{"compound": "wurtzite-stannite Cu2MgSiSe4", "method": "GW (G₀W₀@r2SCAN)", "quasiparticle renormalization factor Z at the VBM": 0.72, "Z(CBM)": 0.79}
{"compound": "defect pyrochlore silver antimonate", "method": "GW (G₀W₀@r2SCAN)", "quasiparticle renormalization factor Z at the VBM": 0.76, "Z(CBM)": 0.83}
{"compound": "silver mercury aluminum selenide (AgHg2AlSe4)", "space_group": "I-42m, #121", "method": "GW (G₀W₀@r2SCAN)", "quasiparticle renormalization factor Z at the VBM": 0.73, "Z(CBM)": 0.76}
{"compound": "Cu2GeSe3", "space_group": "Cc", "method": "GW (G₀W₀@HSE06)", "quasiparticle renormalization factor Z at the VBM": 0.71, "Z(CBM)": 0.74}